Computed values

When a single vacancy neighboring an antimony substitutional in Ge (at the measured lattice, charge -2, spin 1/2, about Cs symmetry, nucleus: Ge with 4 Ge at 2.45 to 2.46 Å, 4.3 Å from the atom with the most spin, mean of 2 alike) is calculated with DD-PBE0 on HSE06 geometries (remark: probably depends on the cell's size; the isotropic part lacks core polarization), the ⁷³Ge isotropic HF parameter a is -3.53 MHz and the ⁷³Ge axial hyperfine parameter b (defined by A∥ = a + 2b) is -1.01 MHz.
We ran HSE on a native carbon interstitial neighboring a germanium substitutional in diamond (C) (charge +1, spin 1/2, about C1 symmetry, nucleus: Ge with 4 C at 1.78 to 1.82 Å, part of the defect, 2.38 Å from the atom with the most spin) (remark: the isotropic part lacks core polarization) and found that its ⁷³Ge isotropic HF parameter a is 4.22 MHz and its ⁷³Ge axial hyperfine parameter b (defined by A∥ = a + 2b) is -0.39 MHz.
We ran HSE on a silicon-on-aluminum substitution neighboring a germanium-on-aluminum substitution in alpha-Al2O3 (R-3c) (charge +1, spin 1/2, about C1 symmetry, nucleus: Ge with 5 O at 1.87 to 2.14 Å, part of the defect and with the most spin) (remark: this charge is never the stable one; the isotropic part lacks core polarization) and found that its ⁷³Ge isotropic HF parameter a is -1574 MHz and its ⁷³Ge axial hyperfine parameter b (defined by A∥ = a + 2b) is -2.94 MHz.
When oxygen at an interstitial site neighboring fluorine at an interstitial site in zinc-blende SiGe (an ordered alloy, charge 0, spin 1/2, about Cs symmetry, nucleus: Ge with 3 Si at 2.38 to 2.40 Å and 1 O at 2.61 Å, with the most spin) is calculated with PBEsol on HSE06 geometries (remark: this charge is never the stable one; sensitive to the k-mesh; the isotropic part lacks core polarization), the ⁷³Ge isotropic HF parameter a is -38.6 MHz and the ⁷³Ge axial hyperfine parameter b (defined by A∥ = a + 2b) is -11.7 MHz.
When a manganese-on-germanium substitution in rutile GeO2 (charge -1, spin 2, about D2h symmetry, nucleus: Ge with 6 O at 1.87 to 1.93 Å, 3.41 Å from the atom with the most spin, mean of 4 alike) is calculated with DD-PBE0 on HSE06 geometries (remark: the isotropic part lacks core polarization), the ⁷³Ge isotropic HF parameter a is -1.11 MHz and the ⁷³Ge axial hyperfine parameter b (defined by A∥ = a + 2b) is -0.09 MHz.
When a germanium-on-lanthanum substitution neighboring a fluorine-on-oxygen substitution in hexagonal La2O3 (P-3m1) (charge -1, spin 1/2, on the O site with 4 La at a mean 2.39 Å, about C1 symmetry, nucleus: Ge with 2 O at 1.93 to 1.99 Å and 1 La at 3.24 Å, part of the defect and with the most spin) is calculated with HSE (remark: this charge is never the stable one; the isotropic part lacks core polarization), the ⁷³Ge isotropic HF parameter a is 44.0 MHz and the ⁷³Ge axial hyperfine parameter b (defined by A∥ = a + 2b) is -26.5 MHz.